{"compound": "lithium hexafluoroniobate", "space_group": "R-3", "method": "r2SCAN", "magnetic moment per atom [μB per atom]": 0.00}
{"compound": "HoFe3Ge2", "space_group": "P63/mmc", "method": "r2SCAN", "remark": "4f moments left out; the magnetic order is undecided", "magnetic moment per atom [μB per atom]": 0.00}
{"compound": "LiSr3RuO6", "space_group": "R-3c", "method": "r2SCAN", "magnetic moment per atom [μB per atom]": 0.00}
{"compound": "Ag2CdGeTe4", "space_group": "I-4", "method": "r2SCAN", "magnetic moment per atom [μB per atom]": 0.00}